DFT results

formula & space group & system & theory & remark & work function [eV] \\
\hline
Co8In & I4/mmm & (001) surface, 3.6 Å film & r2SCAN & - & 4.39 \\
VCo3 & Pm-3m & (311) surface, 6.3 Å film & r2SCAN & doubtful & 4.33 \\
VIr2Al8 & Immm, orthorhombic & (001) surface, 11.1 Å slab & r2SCAN & - & 4.67 \\
AuAsO3 & C2/m & (100) surface, 9.7 Å film & LDA & - & 5.90 \\